Calculated properties

## CuGa2Te4 [I-42m], relaxed from the Fmm2 structure
DFT (PBEsol) results
remark: without LO-TO splitting
ω_max(Γ): 227 cm^-1

## B11 TiCu, applied [001]–[100] shear of +0.75%
r2SCAN+D3(BJ)-ATM results
density of states within about 0.2 eV of the Fermi energy: 0.576 states/eV per atom
average band velocity magnitude at EF: 3.929 10⁵ m/s
strain-induced change in total energy: 0.217 meV per atom
shearing stress: 0.678 GPa

## CoSnO3 [R-3], uniaxially strained by -3% along [0001]
DFT (r2SCAN) results
maximum spin magnetic moment on a single atom: 2.690 Bohr magnetons
strain-induced change in total energy: 6.037 meV per atom
uniaxial stress (tension positive): -5.353 GPa

## FeNi3 [I4/mmm]
mBEEF results
density of states within about 0.2 eV of the Fermi energy: 0.780 states/eV per atom
average band velocity magnitude at EF: 2.972 10⁵ m/s
near-EF spin polarization: -65.40 %
maximum spin magnetic moment on a single atom: 3.072 Bohr magnetons
experiment: FeNi3 (phase not stated): ordered moment = 2.91 μB (for Fe)

## Mn2Ti2CSi2 [I4/mmm]
hybrid DFT (HSE06) results
remark: doubtful
enthalpy of formation: -0.34 eV per atom

## BaLuCuAlO5 [P4mm]
rSCAN results
density of states within about 0.2 eV of the Fermi energy: 0.079 states/eV per atom

## Mg2Sc2Pd3Pt9 [Fmm2]
PET-OMAD-S (machine-learned potential) results
lowest optical phonon frequency at Γ (imaginary shown as negative): 88.80 cm^-1

## TlIrS2 [P63/mmc]
LDA (VWN) results
density of states within about 0.2 eV of the Fermi energy: 0.264 states/eV per atom

## La2GeBr2 [P-3m1], on the lattice of La2SiBr2
GW (G0W0 from HSE06) results
calculated lowest direct band-gap energy E_dir: 0.904 eV

## FePtNi4 [C2/m]
OFR2 results
magnetic moment: 0.97 μB per atom

## ZnPb4S5 [R-3m]
MACE-MPA-0 (machine-learned potential) results
lowest optical phonon frequency at Γ (imaginary shown as negative): -47.50 cm^-1

## C14H18Au2Cl4N2 [C2/m], -0.75% biaxial strain in the (001) plane
DD-RSH-CAM results
calculated lowest direct band-gap energy E_dir: 4.070 eV

## Sc4InSeS2 [P2/m]
r2SCAN+rVV10 results
volume: 19.8 Å³ per atom

## In2NAs [R3m], with the lattice vectors of In2NSb
DFT (PBEsol) results
remark: doubtful
average band velocity magnitude at EF: 4.070 10⁵ m/s

## NbVTi2O8 [C222]
DFT (r2SCAN) results
magnetic moment: 0.17 μB per atom

## Mg6S5Te [R3]
PET-OMat-S (machine-learned potential) results
enthalpy of formation: -1.31 eV per atom

## Co7Ag [Fmm2], ε_biax = +3% in the (001) plane
PBEsol+DMFT results
maximum PM-phase persistent d-shell moment: 0.969 Bohr magnetons
largest instantaneous d-shell moment m_inst: 1.668 Bohr magnetons
QP mass enhancement: 2.587

## La6In2C [Fm-3m], under 1.5 GPa pressure
DFT (r2SCAN) results
density of states within about 0.2 eV of the Fermi energy: 0.952 states/eV per atom

## Cu2CaSiS3Se [Cm]
evGW0@r2SCAN results
calculated bandgap energy: 2.56 eV

## InGaO3 II
SevenNet-l3i5 (machine-learned potential) results
enthalpy of formation: -1.72 eV per atom

## CoNiAgSb4 [C2/m], ε_biax = -1% in the (010) plane
DFT (r2SCAN) results
distance from Co to its farthest first-shell neighbor: 2.816 Å

## Hf6CoSe2 [P-62m], +2.4% uniaxial deformation along [1-100], cell otherwise fixed
OFR2 results
calculated bandgap energy: 0.00 eV

## YMnCuSb2 [I-4m2]
SevenNet-0 (machine-learned potential) results
remark: not the ground state
elastic constant C44: 5.01 GPa
Poisson's ratio νH in the Hill approximation: 0.435
longitudinal sound speed in the polycrystalline material: 3.253 km/s
vt (polycrystal): 1.099 km/s
Debye characteristic temperature from elastic data: 134.2 K

## Lu3Se2S [Immm]
PET-MAD-S 1.6 (machine-learned potential) results
volume: 21.3 Å³ per atom